thermal ALD of NbSi2 on Si-terminated NbSi2(10-12) from NbH3Cp2, then SiH3CH3, doses: 10 Pa for 2 s then 100 Pa for 10 s, with 5 s purges by a mean-field microkinetic model on RPBE//rev-vdW-DF2 (worse than guessing on published processes) (remark: this model missed its lab check; the model has no sink for the precursor's carbon, so any that stays limits growth; saturation is unsure, as dense layers rebuild the surface; no growth of NbSi2, with solid SiC favoured; that may be false, as this functional puts deposition too far uphill) => net Nb growth per cycle (400 °C) 0.00 atoms/nm², net Si growth per cycle (400 °C) 0.00 atoms/nm²